1. fluorite CdF2 [Fm-3m], +2.4% biaxial strain in the (001) plane, other dimensions held: MS2 strain energy E_s 10.21 meV/atom, average in-plane normal stress (+ tensile, − compressive) 5.499 GPa
2. body-centered cubic Na, shear strain of +3.38% between the [110] and [001] directions: EAM (force field) strain energy E_s 0.787 meV/atom, shear stress 0.190 GPa
3. ZnMgO2 [#166], biaxially strained by +4.5% in the (0001) plane: LDA strain energy E_s 40.31 meV/atom, average in-plane normal stress (+ tensile, − compressive) 14.88 GPa
4. CdZnS2 [P-4m2], +2.4% biaxial strain in the (001) plane: PBE+D3(BJ) strain energy E_s 4.787 meV/atom, average in-plane normal stress (+ tensile, − compressive) 1.401 GPa
5. alpha-quartz SiO2 [#152], biaxially strained by +0.5% in the (0001) plane: Tersoff (force field) strain energy E_s 0.215 meV/atom, average in-plane normal stress (+ tensile, − compressive) 0.513 GPa
6. zinc-blende SiGe [F-43m], -2.4% biaxial strain in the (001) plane: PET-OMat-S (machine-learned potential) strain energy E_s 11.78 meV/atom, average in-plane normal stress (+ tensile, − compressive) -3.639 GPa
7. LiBGeO4 [I-4], +1.6% biaxial strain in the (001) plane, other dimensions held: PET-OMat-S (machine-learned potential) strain energy E_s 3.090 meV/atom, average in-plane normal stress (+ tensile, − compressive) 2.905 GPa
8. lonsdaleite Si, ε_[11-20] = +2.4%, uniaxial: PET-OMAD-S (machine-learned potential) strain energy E_s 4.222 meV/atom, uniaxial stress (+ tensile, − compressive) 2.810 GPa